Calculated properties

Within DFT-r2SCAN, a Zn atom (bonded to 4 O; 3.43 Å from the defect) at interstitial H (charge +1; as a hydroxyl; nearest metals Ga at 2.5 Å, In at 2.7 Å, In at 2.7 Å, In at 2.8 Å and Zn at 3.1 Å) in InGaZnO$_4$ in a low-density amorphous state at 5.53 g/cm³ (remark: not checked against measurements; a learned potential made the glass; without the cell's charged background, about 0.2 eV higher per unit of positive charge; with the core hole its sign may differ) is found to have an initial-state Zn 1s binding-energy shift (relative to its element's mean in the defect-free film) of -0.42 eV and an initial-state Zn 1s binding-energy shift (relative to the same atom without the defect) of 0.21 eV.